According to harmonic transition-state theory on optB88-vdW//rev-vdW-DF2, the reaction H2O* → OH* + H* on Ru(0001) precovered with 1.9 (MeCp) per nm² (1.59 nm² cell) (remark: the same calculation in rev-vdW-DF2 missed its lab check on clean surfaces' barriers) has a log10 of the forward rate constant in s⁻¹ (200 °C) of 7.2, a log10 of the forward rate constant in s⁻¹ (300 °C) of 8.1, a log10 of the forward rate constant in s⁻¹ (400 °C) of 8.8 and a log10 of the backward rate constant in s⁻¹ (300 °C, per site at unit coverages) of 2.5.
According to harmonic transition-state theory on RPBE//rev-vdW-DF2, the reaction AlH(acac)* → Al(acac)* + H* on Al-terminated Ni2Al3(10-11) (acac: acetylacetonate) (remark: an earlier saddle may be higher) has a log10 of the forward rate constant in s⁻¹ (200 °C) of 6.7, a log10 of the forward rate constant in s⁻¹ (300 °C) of 7.9, a log10 of the forward rate constant in s⁻¹ (400 °C) of 8.8 and a log10 of the backward rate constant in s⁻¹ (300 °C, per site at unit coverages) of 10.2.
According to harmonic transition-state theory on rev-vdW-DF2, Ni(iPr-amd)2(ads) → Ni(CH<sub>3</sub>CH(CH<sub>2</sub>)NC(CH<sub>3</sub>)NCH(CH<sub>3</sub>)CH<sub>3</sub>)(iPr-amd)(ads) + H(ads) on CH<sub>3</sub>-precovered (2.4 per nm²) Al/Ni-terminated NiAl(110) (1.64 nm² cell, iPr-amd: N,N'-diisopropylacetamidinate) (remark: this method missed its lab check on clean surfaces' barriers; DFT didn't follow the whole path; may be too fast, as any rise to the separated fragments isn't counted) has a log10 of the forward rate constant in s⁻¹ (200 °C) of 4.2, a log10 of the forward rate constant in s⁻¹ (300 °C) of 5.8 and a log10 of the forward rate constant in s⁻¹ (400 °C) of 7.0.
According to harmonic transition-state theory on r2SCAN+rVV10//rev-vdW-DF2, the reaction MoO2(acac)2* → MoO(acac)2* + O* on Mo(110) precovered with 14.3 Al per nm² (1.75 nm² cell, acac: acetylacetonate) (remark: the same calculation in rev-vdW-DF2 missed its lab check on clean surfaces' barriers; no saddle, as the path falls straight to the products; may be too fast, as any rise to the separated fragments isn't counted) has a log10 of the forward rate constant in s⁻¹ (200 °C) of 13.0, a log10 of the forward rate constant in s⁻¹ (300 °C) of 13.1, a log10 of the forward rate constant in s⁻¹ (400 °C) of 13.1 and a log10 of the reaction probability per collision from the gas (300 °C) of 0.0.
At the harmonic transition-state theory on RPBE//rev-vdW-DF2 level, the splitting of surface-bound HCOOH into surface-bound CHOH and O on the iridium (211) surface already carrying 1.6 cyclopentadienyl ligands per square nanometer (1.82 nm² cell) shows a log10 of the forward rate constant in s⁻¹ (200 °C) of 5.6, a log10 of the forward rate constant in s⁻¹ (300 °C) of 6.8, a log10 of the forward rate constant in s⁻¹ (400 °C) of 7.6 and a log10 of the backward rate constant in s⁻¹ (300 °C, per site at unit coverages) of 1.9.
According to harmonic transition-state theory on optB88-vdW//rev-vdW-DF2, CH<sub>3</sub>C(C)CH* dissociation into CH<sub>3</sub>CC* and CH* on the Al/Ru-terminated RuAl(110) surface (remark: the same calculation in rev-vdW-DF2 missed its lab check on barriers) has a log10 of the forward rate constant in s⁻¹ (200 °C) of 5.5, a log10 of the forward rate constant in s⁻¹ (300 °C) of 6.8, a log10 of the forward rate constant in s⁻¹ (400 °C) of 7.8 and a log10 of the backward rate constant in s⁻¹ (300 °C, per site at unit coverages) of 3.1.
According to harmonic transition-state theory on r2SCAN+rVV10//rev-vdW-DF2, transfer of the cyclo-CH<sub>2</sub>CH<sub>2</sub>CHCHCH<sub>2</sub>CHCHCH ligand from the Rh adatom of Rh(cyclo-CH<sub>2</sub>CH<sub>2</sub>CHCHCH<sub>2</sub>CHCHCH)* to the Rh(100) surface (remark: the same calculation in rev-vdW-DF2 missed its lab check on barriers; DFT didn't follow the whole path) has a log10 of the forward rate constant in s⁻¹ (200 °C) of 2.0, a log10 of the forward rate constant in s⁻¹ (300 °C) of 3.8, a log10 of the forward rate constant in s⁻¹ (400 °C) of 5.0 and a log10 of the backward rate constant in s⁻¹ (300 °C, per site at unit coverages) of 1.8.
At the harmonic transition-state theory on r2SCAN+rVV10//rev-vdW-DF2 level, the reaction MoF6* + SiI3* → MoF5* + SiFI3* on Si-terminated hexagonal MoSi2(10-11) (remark: the same calculation in rev-vdW-DF2 missed its lab check on barriers; the surface itself rearranges; an adsorbate has partly split; a much lower path may exist; only an estimate, as no saddle converged; further bonds break past the saddle) shows a log10 of the forward rate constant in s⁻¹ (200 °C, per site at unit coverages) of -12.7, a log10 of the forward rate constant in s⁻¹ (300 °C, per site at unit coverages) of -8.4 and a log10 of the forward rate constant in s⁻¹ (400 °C, per site at unit coverages) of -5.4.
At the harmonic transition-state theory on optB88-vdW//rev-vdW-DF2 level, the reaction Zr(C2H5)Cl3* + H* → ZrCl3* + C2H6* on Al-terminated D023-ZrAl3(110) (remark: the same calculation in rev-vdW-DF2 missed its lab check on barriers; the saddle is only one stage's, and another may be higher; DFT didn't follow the whole path) shows a log10 of the forward rate constant in s⁻¹ (200 °C, per site at unit coverages) of 4.8, a log10 of the forward rate constant in s⁻¹ (300 °C, per site at unit coverages) of 6.3, a log10 of the forward rate constant in s⁻¹ (400 °C, per site at unit coverages) of 7.4 and a log10 of the backward rate constant in s⁻¹ (300 °C, per site at unit coverages) of 6.6.
According to harmonic transition-state theory on rev-vdW-DF2, the reaction Al(acac)* → Al* + acac* on Al/Cu-terminated η2-CuAl(001) (axes b < c < a) (acac: acetylacetonate) (remark: this method missed its lab check on barriers; DFT didn't follow the whole path) has a log10 of the forward rate constant in s⁻¹ (200 °C) of 1.3, a log10 of the forward rate constant in s⁻¹ (300 °C) of 3.7, a log10 of the forward rate constant in s⁻¹ (400 °C) of 5.3 and a log10 of the backward rate constant in s⁻¹ (300 °C, per site at unit coverages) of 6.3.
According to harmonic transition-state theory on r2SCAN+rVV10//rev-vdW-DF2, CHCNH(ads) → CCNH(ads) + H(ads) on the Pt(111) surface (remark: the same calculation in rev-vdW-DF2 missed its lab check on barriers) has a log10 of the forward rate constant in s⁻¹ (200 °C) of 6.6, a log10 of the forward rate constant in s⁻¹ (300 °C) of 7.8, a log10 of the forward rate constant in s⁻¹ (400 °C) of 8.7 and a log10 of the backward rate constant in s⁻¹ (300 °C, per site at unit coverages) of 6.0.
At the harmonic transition-state theory on optB88-vdW//rev-vdW-DF2 level, CHC(C)NH(a) → CHC(C)N(a) + H(a) on CoSi<sub>2</sub>(110)-Co/Si (remark: the same calculation in rev-vdW-DF2 missed its lab check on barriers) shows a log10 of the forward rate constant in s⁻¹ (200 °C) of 3.9, a log10 of the forward rate constant in s⁻¹ (300 °C) of 5.5, a log10 of the forward rate constant in s⁻¹ (400 °C) of 6.7 and a log10 of the backward rate constant in s⁻¹ (300 °C, per site at unit coverages) of 5.4.
At the harmonic transition-state theory on RPBE//rev-vdW-DF2 level, the reaction Hf(HN(CH3)2)(N(CH3)2)Cp(NH)* → Hf(N(CH3)2)Cp(NH)* + HN(CH3)2* on Hf/N-terminated HfN(100) shows a log10 of the forward rate constant in s⁻¹ (200 °C) of 13.0, a log10 of the forward rate constant in s⁻¹ (300 °C) of 13.1, a log10 of the forward rate constant in s⁻¹ (400 °C) of 13.1 and a log10 of the backward rate constant in s⁻¹ (300 °C, per site at unit coverages) of 0.3.